First-principles data

* triclinic MgMn<sub>2</sub>P<sub>2</sub>O<sub>8</sub>F<sub>2</sub> in P1: HSE06 unit-cell parameter a 5.118 angstrom, unit-cell edge length b 5.388 angstrom, unit cell dimension c 7.428 angstrom
* cubic TiIrCoAl in F-43m: r2SCAN unit-cell parameter a 5.991 angstrom